Zr2FeNi6 (space group C2/m, #12), double counting: fixed, bands: r2scan, kelvin: 600 / r2SCAN+DMFT at 600 K with a fixed double counting, paramagnetic, with an assumed rate for phonons / electrical resistivity at 600 K from dynamical mean-field theory 86 μΩ·cm
Ca3Mg5Si8O24 (space group P1) / HSE06, of the electrons alone, at long wavelengths / birefringence 0.029 / refractive index n 1.656
Cs2WO4 (cesium tungstate) (space group Pnma, #62) / DD-RSH-CAM with spin-orbit coupling / computed lowest direct band-to-band transition energy minus band gap in DD-RSH-CAM 0.02 eV
MnFe2Ge3 (space group Cmmm, #65), compare: mixture / RPBE / volume calculated with the RPBE functional 15.06 Å³/atom / RPBE enthalpy of formation ΔHf at 0 K -0.118 eV per atom / largest magnetic moment on any atom in GGA-RPBE 1.98 Bohr magnetons
Cu5In (space group P-62m) / r²SCAN / formation energy 0.0 eV per atom
zircon-type gadolinium vanadate / Slack's formula on r2SCAN's elastic constants / lattice thermal conductivity at 300 K from the Slack model 3.26 W/m·K; vs observed: thermal conductivity 9.5 W/(m K) (single crystal, along c, undoped, approximate literature average)
Mn3Au11 (space group C2/m, #12) / r²SCAN / V/N 17 Å³/atom
sulvanite Cu3NbTe4 / DD-RSH-CAM with spin-orbit coupling / computed lowest direct band-to-band transition energy minus band gap in DD-RSH-CAM 0.62 eV
wurtzite gallium nitride (space group P63mc, #186), bands: hse06, direction: fastest, kelvin: 300, field: 100, length: 50 / ensemble Monte Carlo (on r2SCAN's valleys corrected by HSE06) / average electron transit velocity for the first 50 nm traveled in a 100 kV/cm field 2.34 10⁷ cm/s / longitudinal electron mobility (∥ E, Monte Carlo) 2300 cm²/(V s)
Nd3GaO6 (space group Cmc21, #36) / HSE06 (remark: 4f levels left out) / computed minimum direct band gap 5.45 eV / computed SOC-corrected band gap 5.26 eV
Ag2HgSiSe2S2 (space group C2, #5) / r²SCAN / electronic part of the relative permittivity at the r²SCAN level 7.65
wurtz-stannite Ag2CdGeS4 / r2SCAN+rVV10 / formation energy -0.4 eV per atom
Co2Al2Ge (space group P-3m1) / r²SCAN / r2SCAN resistivity of a square wire of width 8 nm at 300 K, including any spin-orbit correction 19.0 μΩ·cm / Drude relaxation time at 300 K (r2SCAN, with any spin-orbit correction) 18.3 fs / ρph(77 K) from Ziman's formula (r2SCAN, with any SOC correction) 1.23 μΩ·cm / plasma energy ħω_p calculated with r2SCAN, including any SOC shift 4.84 eV / temperature coefficient of the phonon-limited resistivity at 300 K (r2SCAN, with any spin-orbit correction) 0.389 % per K / electrical resistivity anisotropy ratio (max/min) 1.71
Hf2ZnN (space group Cmcm, #63) / r2SCAN, harmonic / maximum phonon energy ħω_max (r²SCAN) 619 cm^-1 / lowest r2SCAN phonon frequency at zone-boundary points q = G/2 (negative if imaginary) 11 cm^-1 / ratio of upper to lower edge energy of the lowest-energy phonon gap with the r2SCAN meta-GGA (taken as 1 if gapless) 2.04 / volumetric heat capacity at 298 K in the harmonic approximation (r2SCAN) 2.42 MJ/(m³·K)
Y3GeS2 (space group P-3m1, #164) / r²SCAN / r2SCAN resistivity of a square wire of width 8 nm at 300 K, including any spin-orbit correction 64.5 μΩ·cm / Drude relaxation time at 300 K (r2SCAN, with any spin-orbit correction) 9.2 fs / ρph(77 K) from Ziman's resistivity formula 5.45 μΩ·cm / plasma energy ħω_p calculated with r2SCAN, including any SOC shift 3.79 eV / temperature coefficient of the phonon-limited resistivity at 300 K (r2SCAN, with any spin-orbit correction) 0.367 % per K / ratio of worst-direction to best-direction resistivity in r2SCAN, after any SOC correction 1.02
BaY2O2 (1 0 7) surface (space group I4/mmm, #139) / r2SCAN+rVV10 / surface energy 0.8 J m⁻²
Pb2Pr4I3 (space group P-3m1, #164) / rev-vdW-DF2 / ρ 6.86 g/cm³ / signed distance to the hull of all other phases (positive above) 27 meV/atom / DOS at the Fermi level 0.36 per eV per atom
HfTiN2 (space group P4/mmm), (110) surface / r2SCAN+rVV10 / surface energy 1.9 J m⁻²
Ti3Zn2Al2 (space group I4/mmm) / r²SCAN (remark: the magnetic order is undecided) / magnetic moment 0.0 Bohr magnetons per atom
Lu2InC (space group P63/mmc, #194) / r²SCAN / transport spin polarisation Pt (negative for minority spin) 0.00 % / smallest principal value of the plasma frequency tensor 0.56 eV / largest principal plasma frequency 4.52 eV / product of bulk resistivity and electron mean free path 28.3 10⁻¹⁶ Ω m² / resistivity–mean free path product along the most favorable axis 19.3 10⁻¹⁶ Ω m² / product of bulk resistivity and mean free path along the least favourable axis 389.9 10⁻¹⁶ Ω m²
LiSbS2 (space group R-3, #148) / r²SCAN / computed EP at the smallest direct gap 0.29 eV
Ti2InC MAX phase / r²SCAN / V/N 15 Å³/atom
Cu2CdSnSe3S (space group Cm, #8) / r2SCAN+rVV10 / V/N 23 Å³/atom
Ti5Sn2C3 (space group R-3m) / r²SCAN / ρ 6.12 g/cm³ / signed distance to the hull of all other phases (positive above) 0 meV/atom / E_coh per atom 6.13 eV per atom / DOS at the Fermi level 0.33 per eV per atom